Computed values

Calculations on strontium thioaluminate (space group I422) with PET-OMat-S (machine-learned potential) yield a volume of 24.0 A^3/atom.
With HISS, we obtain for the CuV₃(010) surface (space group Cmmm) (slab thickness = 3.9 Å) a D(E) averaged from about 0.2 eV below to about 0.2 eV above EF of 0.610 states/eV per atom.
With HSE06, we obtain for KCs₅H₄F₂ (space group C2/m) a calculated bandgap energy of 3.86 eV.
Calculations on Ga₅N₂PAs₂ (space group R3m) with PET-OMat-S (machine-learned potential) (remark: without LO-TO splitting) yield a highest-frequency Γ mode without LO–TO splitting of 579 1/cm.
With HSE06, we obtain for the point defect Vac_Cl[0] in CaCsSbCl₆ (space group P312) (periodic cell with 27 atoms) a calculated largest gap near EF of 2.023 eV, a calculated energy of the lowest unoccupied state relative to the highest occupied state of 2.023 eV, a total spin moment per cell of 1 μ_B and a maximum site-projected spin moment of 0.409 μ_B.
Calculations on Sn₂HfS₃Se₃ (space group R3) with PET-MAD-S 1.6+D3(BJ) (machine-learned potential) yield a lowest zone-center optical phonon frequency (negative if imaginary) of 58.98 1/cm.
With MACE-MPA-0 (machine-learned potential), we obtain for Au₇AgHf (space group Fmm2) a θD from elastic constants of 148.8 K.
Calculations on the point defect As_S (site 2 of 3) in wurtz-stannite CdAg₂GeS₄ (1 of 16 replaced) with PBEsol yield a ΔE_sub of 1.55 eV.
With r2SCAN+rVV10, we obtain for Co substituting for Mn in MnPtPd2 (space group P4/mmm) (1 in 8) a D(E) averaged from about 0.4 eV below to about 0.4 eV above EF of 0.754 states/eV per atom, a spin polarization near EF of -13.38 %, a total spin moment per cell of 37.15 μ_B and a maximum site-projected spin moment of 4.209 μ_B.
Calculations on the point defect P_S in AgSbS (space group Pnma) (1 of 8 replaced) with r2SCAN+rVV10 yield a ΔE_sub of 1.16 eV.
With r²SCAN, we obtain for the (010) surface of ZrPdSn (space group Pnma) (4.5 Å film) a D(E) averaged from about 0.2 eV below to about 0.2 eV above EF of 0.725 states/eV per atom.
With v2-sregTM, we obtain for Ga₁₁PdCa (space group P1̄) a D(E) averaged from about 0.4 eV below to about 0.4 eV above EF of 0.356 states/eV per atom.
With r²SCAN, we obtain for the point defect Vac_C[0] (site 1 of 3) in Nb₃Ti₅C₄ (space group Cm) (periodic cell with 24 atoms) a D(E) averaged from about 0.4 eV below to about 0.4 eV above EF of 0.654 states/eV per atom.
With WC, we obtain for the point defect Te_Se (3-fold site) in Chevrel-phase Mo₃Se₄ (1 of 16 replaced) (remark: doubtful: it includes the strain energy of another functional's geometry) a ΔE_sub of 0.54 eV.
With r2SCAN+rVV10, we obtain for the point defect Cu_Zn (next to 4 Se) in Zn₄SSe₃ (space group P4̄m2) (1 of 16 replaced) a calculated largest gap near EF of 1.716 eV and a calculated energy of the lowest unoccupied state relative to the highest occupied state of 0.000 eV.
Calculations on Bi₂Sb₄Se₄Te₅ (space group Cm) with HISS yield a calculated bandgap energy of 0.44 eV.